| Compound | Space group | System | Theory | Remark | Result |
|---|---|---|---|---|---|
| V_O in amorphous In-Ga-Zn-O (In:Ga:Zn = 4:2:3 at. ratio) | - | 168-atom sample no. 4 | HSE06 (relaxed in HSE06) + transition-state theory with r2SCAN prefactors | a learned potential made the glass; not checked against measurements | log10(D [cm²/s]) (q = +2, T = 100 °C) -18.7; log10(D [cm²/s]) (q = +2, T = 200 °C) -15.2; log10(D [cm²/s]) (q = +2, T = 300 °C) -12.9; log10(D [cm²/s]) (q = +2, T = 400 °C) -11.3 |
| AlN | P63mc | S on N's site at the inversion domain boundary of the type IDB* on (10-10), charge +1 | PBEsol on r2SCAN geometries | not checked against measurements | segregation energy at the site closest to the fault plane (negative = bound) 0.046 eV; minimum segregation energy among sites near the fault, negative if attractive -0.067 eV |
| bixbyite In2O3 | - | In vacancy (V_In), charge +2, spin 3/2, on the In site with 6 O at a mean 2.19 Å, about C2 symmetry, nucleus: In with 6 O at 2.12 to 2.47 Å, 4.16 Å from the atom with the most spin, mean of 2 alike | PBEsol on HSE06 geometries | a lower, rearranged state exists; the state is in doubt; the ground state is unsure; not a gapped ground state in this method; the isotropic part lacks core polarization | Fermi contact hyperfine parameter a of ¹¹⁵In -15.3 MHz; b(¹¹⁵In) (A∥ = a + 2b) 0.42 MHz |
| gas-phase oxidative addition Ru(dmbd)(CO)2 + CH3OH → RuH(CH3O)(dmbd)(CO)2 | - | dmbd: 2,3-dimethylbutadiene | r2SCAN-D4//ωB97X-D3(BJ) | the same calculation in ωB97M-V missed its lab check on activation energies; part of the path wasn't followed, so the barrier may be higher | H(TS) − H(separated reactants) at 298 K on the singlet (S = 0) surface 64.3 kJ mol⁻¹ |
| isolated Cu adatom on Ru(0001) with 25% Bi in the top layer | - | - | DFT-PBEsol | the clean slab's structure differs between functionals; the added element's arrangement is assumed | ΔE for adatom–surface atom exchange -1.007 eV |
| partially I-substituted Si(100)-(2×1):H (one H per dimer atom, 6.8 H nm⁻² exchanged for I) | - | 1.18 nm² cell | HSE06//r2SCAN+rVV10 | r2SCAN+rVV10 missed its lab check on level shifts | vacuum-level shift ΔE_vac from the unmodified surface, with the slab-interior potential as reference 0.56 eV |
| C substituting for Si at the coincidence interface of Si-terminated CoSi2(111) with N-terminated WC-type TaN(0001) | - | substituting on the most open Si site, one solute atom per 0.86 nm², matched at 7:12 surface cells, rotated by 10.9°, TaN strained by -2.2% and -2.2% | DFT (r2SCAN) | not checked against measurements; an idealized interface, with no sites tried inside the TaN; a lower structure may exist; the clean interface may be only metastable | segregation energy relative to a substitutional site in bulk CoSi2 (negative = favorable segregation) -0.66 eV |
| near-interfacial V_O defect with one F atom added, a-Al2O3 on a-InGaZnO4 | - | 6.6 Å into the amorphous InGaZnO4 from interface 2 | HISS | one site in one model; includes a wider rearrangement of the stack; not checked against measurements | fluorine binding energy (positive when bound, relative to the free atom) for a charge-conserving reaction at q = +1 5.16 eV; energy required to remove the F atom to a free atom, with the Fermi level at the CBM of amorphous InGaZnO4 4.45 eV |
| ZnInGaO4 | R3m | Nb-for-Zn substitution (Nb_Zn), ordered model, charge +3, no free-carrier scattering, 1e20 defects/cm³ | r2SCAN + T-matrix and Boltzmann transport | this method missed its lab check on dopants that give free carriers; the defect's scattering is probably a little low; the real, disordered material conducts heat much less well | lattice thermal conductivity perpendicular to the c axis at room temperature 19.4 W/(m K); c-axis lattice thermal conductivity κL at room temperature 14.1 W/(m K) |
| isolated Ru adatom on Mo(110) with 25% Si in the top layer | - | - | r2SCAN+rVV10 | the added element's arrangement is assumed | shortest adatom–Mo bond length at the saddle point of the hop with the lowest activation energy 2.30 Å; zTS − z_top(clean) for the lowest-barrier hop 1.77 Å; Bader charge at the saddle point of the lowest-barrier hop -0.46 e; magnitude of the adatom's Hirshfeld magnetic moment (spin only) at the easiest hop's transition state 0.65 μB |
| the reaction Al(N(CH3)2)2F* → Al(N(CH3)2)2* + F* on Al/Co-terminated CoAl(110) | - | - | harmonic transition-state theory on optB88-vdW//rev-vdW-DF2 | the same calculation in rev-vdW-DF2 missed its lab check on barriers | log10(kf/s⁻¹) at 200 °C 3.0; log10(kf/s⁻¹) at 300 °C 4.9; log10(kf/s⁻¹) at 400 °C 6.2; log10 kb (s⁻¹ per site, unit coverages) at 300 °C 12.1; log10 of the reaction probability per gas-surface collision at 300 °C 0.0 |
| one Al atom on free-standing monolayer 1H-MoS2 with one Mo vacancy | - | - | HSE06+rVV10 on r2SCAN+rVV10 geometries | the same calculation in r2SCAN+rVV10 missed its lab check | binding strength at the deepest site, measured from the isolated atom (positive if bound) 8.74 eV; energy relative to an adatom on the pristine sheet at its deepest site -7.06 eV |
| HF/W(110), clean surface | - | coverage 0.88 per nm², intact | RPA@PBEsol//r2SCAN+rVV10 | not checked against measurements; at best metastable, as a reacted form is lower in r2SCAN+rVV10 | Ead (negative values indicate attraction to the surface) -0.13 eV |
| the reaction chain-C6* → CCCC* + C2* on Si-terminated C54-TiSi2(111) | - | chain-C6: a chain of bare carbon atoms | RPBE//rev-vdW-DF2 | the surface itself rearranges | activation energy (Ea) relative to the adsorbed reactant state 1.15 eV |
| the gas-phase reaction GeF4(NHMe2) → GeF4 + HNMe2 | - | - | a collision-limit estimate on r2SCAN-D4//PBE0-D3(BJ) | not checked against measurements | log10(k∞,max/s⁻¹) at 200 °C 7.4; log10(k∞,max/s⁻¹) at 300 °C 9.3; log10(k∞,max/s⁻¹) at 400 °C 10.6 |
| the reactant complex of the gas-phase silylation Cu(Me-amd) + SiH4 → Cu(SiH3) + HMe-amd | - | singlet; HMe-amd: N,N'-dimethylacetamidine, Me-amd: N,N'-dimethylacetamidinate | ωB97X-D3(BJ) | - | interatomic distance R(Cu-N) for the bond cleaved during the reaction 1.99 Å; Cu-N MBO (bond broken on reaction) 1.00; interatomic distance R(H-Si) for the bond cleaved during the reaction 1.63 Å; H-Si MBO (bond broken on reaction) 0.51; d(Cu–Si) for the bond formed by the reaction 2.32 Å; MBO(Cu–Si) for the bond formed during the reaction 0.57 |